Formula & System & Functional & Remark & Result \\
\hline
decomposition of surface-bound Nb(CO)$_4$ to surface-bound Nb(CO)$_3$ and CO on silicon-terminated NbSi$_2$(10$\bar{1}$2) & - & harmonic transition-state theory on r2SCAN+rVV10//rev-vdW-DF2 & the same calculation in rev-vdW-DF2 missed its lab check on barriers; the surface itself rearranges & log10 of the forward rate constant in s⁻¹ (200 °C) 7.0; log10 of the forward rate constant in s⁻¹ (300 °C) 8.2; log10 of the forward rate constant in s⁻¹ (400 °C) 9.1 \\
the reaction Ru(acac)2(CO)2* → Ru(acac)(CO)2* + acac* on Ru(0001) precovered with 5.7 NH per nm² & 1.59 nm² cell, acac: acetylacetonate & harmonic transition-state theory on rev-vdW-DF2 & this method missed its lab check on clean surfaces' barriers; DFT didn't follow the whole path; may be too fast, as any rise to the separated fragments isn't counted & log10 of the forward rate constant in s⁻¹ (200 °C) 6.0; log10 of the forward rate constant in s⁻¹ (300 °C) 7.4; log10 of the forward rate constant in s⁻¹ (400 °C) 8.5 \\
reaction cyclo[CCCHCHCH]* → CCHCHCHC* on Si-terminated C49-TiSi2(021) (axes a < c < b) & - & harmonic transition-state theory on RPBE//rev-vdW-DF2 & a much lower path may exist & log10 of the forward rate constant in s⁻¹ (200 °C) 1.0; log10 of the forward rate constant in s⁻¹ (300 °C) 3.3; log10 of the forward rate constant in s⁻¹ (400 °C) 4.9; log10 of the backward rate constant in s⁻¹ (300 °C) 4.1 \\
Rh(CH$_2$CHCH$_2$)(CO)$_2$(ads) → Rh(CH$_2$CHCH$_2$)(CO)(ads) + CO(ads) on RhSi(011) with Si termination, MnP structure type, axes b < a < c & - & harmonic transition-state theory on optB88-vdW//rev-vdW-DF2 & the same calculation in rev-vdW-DF2 missed its lab check on barriers & log10 of the forward rate constant in s⁻¹ (200 °C) 9.2; log10 of the forward rate constant in s⁻¹ (300 °C) 10.0; log10 of the forward rate constant in s⁻¹ (400 °C) 10.5; log10 of the backward rate constant in s⁻¹ (300 °C, per site at unit coverages) 6.0; log10 of the reaction probability per collision from the gas (300 °C) 0.0 \\
the reaction CF2O* → CF2* + O* on Rh(211) & - & harmonic transition-state theory on r2SCAN+rVV10//rev-vdW-DF2 & the same calculation in rev-vdW-DF2 missed its lab check on barriers; the slab's lower magnetic state isn't used & log10 of the forward rate constant in s⁻¹ (200 °C) 2.9; log10 of the forward rate constant in s⁻¹ (300 °C) 4.7; log10 of the forward rate constant in s⁻¹ (400 °C) 6.0; log10 of the backward rate constant in s⁻¹ (300 °C, per site at unit coverages) 2.5; log10 of the reaction probability per collision from the gas (300 °C) -2.6 \\
surface dissociation step CH$_4$* + * → CH$_3$* + H* on Ni/Si-terminated NiSi(111) & - & harmonic transition-state theory on RPBE//rev-vdW-DF2 & - & log10 of the forward rate constant in s⁻¹ (200 °C) -3.5; log10 of the forward rate constant in s⁻¹ (300 °C) -1.1; log10 of the forward rate constant in s⁻¹ (400 °C) 0.6; log10 of the backward rate constant in s⁻¹ (300 °C, per site at unit coverages) -5.5; log10 of the reaction probability per collision from the gas (300 °C) -14.3 \\
reaction Al(iPr-amd)(CH3)2* → Al(iPr-amd)(CH3)* + CH3* on Al-terminated θ-CuAl2(001) & iPr-amd: N,N'-diisopropylacetamidinate & harmonic transition-state theory on RPBE//rev-vdW-DF2 & the barrier may be too low, as DFT didn't follow the whole path; the reactant is unbound in this method, so this means little & log10 of the forward rate constant in s⁻¹ (200 °C) 13.0; log10 of the forward rate constant in s⁻¹ (300 °C) 13.1; log10 of the forward rate constant in s⁻¹ (400 °C) 13.1 \\
the reaction IrCl3* + H* → IrCl2* + HCl* on Si-terminated IrSi(011) (axes b < a < c) & - & harmonic transition-state theory on r2SCAN+rVV10//rev-vdW-DF2 & the same calculation in rev-vdW-DF2 missed its lab check on barriers; a bond is so stretched that an adsorbate may be little more than its pieces; a lower path, on which other bonds change too, may exist & log10 of the forward rate constant in s⁻¹ (200 °C, per site at unit coverages) 1.0; log10 of the forward rate constant in s⁻¹ (300 °C, per site at unit coverages) 3.2; log10 of the forward rate constant in s⁻¹ (400 °C, per site at unit coverages) 4.8 \\
the reaction C2H4* → CH2CH* + H* on Mo(110) & - & harmonic transition-state theory on RPBE//rev-vdW-DF2 & - & log10 of the forward rate constant in s⁻¹ (200 °C) 9.4; log10 of the forward rate constant in s⁻¹ (300 °C) 10.1; log10 of the forward rate constant in s⁻¹ (400 °C) 10.6; log10 of the backward rate constant in s⁻¹ (300 °C, per site at unit coverages) 5.3; log10 of the reaction probability per collision from the gas (300 °C) 0.0 \\
reaction HfN* → Hf* + N* on Hf/N-terminated HfN(100) & - & harmonic transition-state theory on RPBE//rev-vdW-DF2 & the program warned about an electronic state & log10 of the forward rate constant in s⁻¹ (200 °C) -21.3; log10 of the forward rate constant in s⁻¹ (300 °C) -15.4; log10 of the forward rate constant in s⁻¹ (400 °C) -11.3; log10 of the backward rate constant in s⁻¹ (300 °C, per site at unit coverages) 11.4 \\
the reaction AlH3* + ScI3* → AlH3I* + ScI2* on Al/Sc-terminated Al3Sc(111) & - & harmonic transition-state theory on RPBE//rev-vdW-DF2 & the barrier may be too low, as DFT didn't follow the whole path & log10 of the forward rate constant in s⁻¹ (200 °C, per site at unit coverages) -1.8; log10 of the forward rate constant in s⁻¹ (300 °C, per site at unit coverages) 0.6; log10 of the forward rate constant in s⁻¹ (400 °C, per site at unit coverages) 2.3 \\
Al(CH$_3$)$_2$I* → Al(CH$_3$)$_2$* + I* on Cu(111) & - & harmonic transition-state theory on optB88-vdW//rev-vdW-DF2 & the same calculation in rev-vdW-DF2 missed its lab check on barriers; no saddle was found on the path & log10 of the forward rate constant in s⁻¹ (200 °C) 12.7; log10 of the forward rate constant in s⁻¹ (300 °C) 13.1; log10 of the forward rate constant in s⁻¹ (400 °C) 13.1; log10 of the backward rate constant in s⁻¹ (300 °C, per site at unit coverages) 13.1; log10 of the reaction probability per collision from the gas (300 °C) 0.0 \\
the reaction Ta(NH)Br3* → Ta(HBr)NBr2* on N-terminated ε-TaN(10-11) & - & harmonic transition-state theory on rev-vdW-DF2 & this method missed its lab check on barriers; only an estimate, as no saddle converged & log10 of the forward rate constant in s⁻¹ (200 °C) -9.3; log10 of the forward rate constant in s⁻¹ (300 °C) -5.4; log10 of the forward rate constant in s⁻¹ (400 °C) -2.6; log10 of the backward rate constant in s⁻¹ (300 °C) 7.7 \\
the reaction AlH3F* → AlH3* + F* on Al-terminated γ-TiAl(110) & - & harmonic transition-state theory on rev-vdW-DF2 & this method missed its lab check on barriers; a bond is so stretched that an adsorbate may be little more than its pieces; the barrier may be far too high, as the path may not begin at the reactant's lowest pose & log10 of the forward rate constant in s⁻¹ (200 °C) 2.0; log10 of the forward rate constant in s⁻¹ (300 °C) 3.9; log10 of the forward rate constant in s⁻¹ (400 °C) 5.2 \\
CH$_3$CHC(O)CHCCC* → CH$_2$CHC(O)CHCCC* + H* on Ir(211) & - & harmonic transition-state theory on RPBE//rev-vdW-DF2 & - & log10 of the forward rate constant in s⁻¹ (200 °C) 5.7; log10 of the forward rate constant in s⁻¹ (300 °C) 6.9; log10 of the forward rate constant in s⁻¹ (400 °C) 7.8; log10 of the backward rate constant in s⁻¹ (300 °C, per site at unit coverages) 3.9 \\
Mo(NH)Br$_2$(ad) → Mo(HBr)NBr(ad) step on the Mo/N termination of β-Mo$_2$N(001) & - & harmonic transition-state theory on RPBE//rev-vdW-DF2 & - & log10 of the forward rate constant in s⁻¹ (200 °C) -6.1; log10 of the forward rate constant in s⁻¹ (300 °C) -2.5; log10 of the forward rate constant in s⁻¹ (400 °C) 0.0; log10 of the backward rate constant in s⁻¹ (300 °C) 9.0 \\
reaction SiCl* + H* → HCl* + Si* on Si-terminated ZrSi2(021) (axes c < a < b) & - & harmonic transition-state theory on r2SCAN+rVV10//rev-vdW-DF2 & the same calculation in rev-vdW-DF2 missed its lab check on barriers & log10 of the forward rate constant in s⁻¹ (200 °C, per site at unit coverages) -8.2; log10 of the forward rate constant in s⁻¹ (300 °C, per site at unit coverages) -4.5; log10 of the forward rate constant in s⁻¹ (400 °C, per site at unit coverages) -1.9; log10 of the backward rate constant in s⁻¹ (300 °C, per site at unit coverages) 10.4 \\
reaction Ru(Me-amd)2* → Ru(Me-amd)* + Me-amd* on Al-terminated RuAl(100) & Me-amd: N,N'-dimethylacetamidinate & harmonic transition-state theory on optB88-vdW//rev-vdW-DF2 & the same calculation in rev-vdW-DF2 missed its lab check on barriers; the saddle has no imaginary mode on a rigid slab; the saddle is mainly another motion than the bond's breaking & log10 of the forward rate constant in s⁻¹ (200 °C) 1.8; log10 of the forward rate constant in s⁻¹ (300 °C) 4.1; log10 of the forward rate constant in s⁻¹ (400 °C) 5.7; log10 of the backward rate constant in s⁻¹ (300 °C, per site at unit coverages) 1.2 \\
reaction Ti(NH2)CpCl* → TiCp(NH)Cl* + H* on N/Ti-terminated TiN(100) & - & harmonic transition-state theory on optB88-vdW//rev-vdW-DF2 & the same calculation in rev-vdW-DF2 missed its lab check on barriers & log10 of the forward rate constant in s⁻¹ (200 °C) 2.5; log10 of the forward rate constant in s⁻¹ (300 °C) 4.3; log10 of the forward rate constant in s⁻¹ (400 °C) 5.5; log10 of the backward rate constant in s⁻¹ (300 °C, per site at unit coverages) 6.5 \\
the reaction cyclo[CH2CH2CH2CH2CHCH]* → cyclo[CH2CH2CH2CHCHCH]* + H* on Ru/Si-terminated CsCl-type RuSi(110) & - & harmonic transition-state theory on RPBE//rev-vdW-DF2 & the reactant is unbound in this method, so this means little & log10 of the forward rate constant in s⁻¹ (200 °C) 2.7; log10 of the forward rate constant in s⁻¹ (300 °C) 4.4; log10 of the forward rate constant in s⁻¹ (400 °C) 5.7 \\
the reaction Ti(CH3CH(CH3)O)4* → Ti(CH3CH(CH3)O)3(CH3C(CH3)O)* + H* on Al-terminated Al3Ti(110) precovered with 5.9 CH3 per nm² & 1.87 nm² cell & harmonic transition-state theory on optB88-vdW//rev-vdW-DF2 & the same calculation in rev-vdW-DF2 missed its lab check on clean surfaces' barriers; an adsorbed state may be short-lived; the barrier may be too low, as DFT didn't follow the whole path; may be too fast, as any rise to the separated fragments isn't counted & log10 of the forward rate constant in s⁻¹ (200 °C) -11.2; log10 of the forward rate constant in s⁻¹ (300 °C) -8.0; log10 of the forward rate constant in s⁻¹ (400 °C) -5.7 \\
reaction Ni(CH3C(O)CHC(CH2)O)(acac)* → Ni(acac)* + CH3C(O)CHC(CH2)O* on Si-terminated NiSi2(111) & acac: acetylacetonate & harmonic transition-state theory on r2SCAN+rVV10//rev-vdW-DF2 & the same calculation in rev-vdW-DF2 missed its lab check on barriers; the barrier may be too low, as DFT didn't follow the whole path; the barrier may be far too high, as the path may not begin at the reactant's lowest pose & log10 of the forward rate constant in s⁻¹ (200 °C) 7.2; log10 of the forward rate constant in s⁻¹ (300 °C) 8.4; log10 of the forward rate constant in s⁻¹ (400 °C) 9.2; log10 of the backward rate constant in s⁻¹ (300 °C, per site at unit coverages) 3.2 \\
HfSi(210) surface reaction CHNH* → CNH* + H* (Si-terminated slab, cell edges b < c < a) & - & harmonic transition-state theory on RPBE//rev-vdW-DF2 & - & log10 of the forward rate constant in s⁻¹ (200 °C) 6.2; log10 of the forward rate constant in s⁻¹ (300 °C) 7.5; log10 of the forward rate constant in s⁻¹ (400 °C) 8.5; log10 of the backward rate constant in s⁻¹ (300 °C, per site at unit coverages) 11.1 \\
dissociation of CH$_2$N* into HCN* and H* on Si-terminated hexagonal MoSi$_2$(10$\bar{1}$1) & - & harmonic transition-state theory on rev-vdW-DF2 & this method missed its lab check on barriers & log10 of the forward rate constant in s⁻¹ (200 °C) 6.2; log10 of the forward rate constant in s⁻¹ (300 °C) 7.4; log10 of the forward rate constant in s⁻¹ (400 °C) 8.3; log10 of the backward rate constant in s⁻¹ (300 °C, per site at unit coverages) 4.9 \\